Calculated properties

AsN9 in P21/c by Boltzmann equation in the hybrid HSE06+D3 -> mean relative phonon linewidth at 300 K (BTE, HSE06) 56.50 %
BiSbSeBr in R$\bar{3}$m, rhombohedral, temperature: 300 by Boltzmann equation in the hybrid HSE06+D3 (remark: relaxed again to a c axis 11% shorter than its try's) -> mean relative phonon linewidth at 300 K (BTE, HSE06) 1.85 %, wave-like tunneling fraction of κ$_L$ at 300 K from the Boltzmann transport equation with HSE06 3.74 %
orthorhombic holmium chromite, temperature: 300 by Boltzmann equation in the hybrid HSE06 -> mean relative phonon linewidth at 300 K (BTE, HSE06) 1.45 %, wave-like tunneling fraction of κ$_L$ at 300 K from the Boltzmann transport equation with HSE06 3.78 %
Ni$_2$V$_4$O$_9$ in Cc, monoclinic, temperature: 300 by Boltzmann equation in the hybrid HSE06 -> mean relative phonon linewidth at 300 K (BTE, HSE06) 1.63 %, wave-like tunneling fraction of κ$_L$ at 300 K from the Boltzmann transport equation with HSE06 8.16 %
Cs$_3$Mn$_3$V$_4$O$_{16}$ in P$\bar{1}$, triclinic, temperature: 300 by Boltzmann equation in the hybrid HSE06 -> mean relative phonon linewidth at 300 K (BTE, HSE06) 4.35 %, wave-like tunneling fraction of κ$_L$ at 300 K from the Boltzmann transport equation with HSE06 35.73 %
Ba3SrTa2O9 in P63/m, temperature: 300 by Boltzmann equation in the hybrid HSE06 -> mean relative phonon linewidth at 300 K (BTE, HSE06) 8.59 %
V3SCl7 in P3m1, temperature: 300 by Boltzmann equation in the hybrid HSE06+D3 -> mean relative phonon linewidth at 300 K (BTE, HSE06) 1.45 %, wave-like tunneling fraction of κ$_L$ at 300 K from the Boltzmann transport equation with HSE06 4.56 %
nickel tantalate in P4$_2$/mnm, tetragonal, temperature: 300 by Boltzmann equation in the hybrid HSE06 -> mean relative phonon linewidth at 300 K (BTE, HSE06) 3.50 %, wave-like tunneling fraction of κ$_L$ at 300 K from the Boltzmann transport equation with HSE06 9.00 %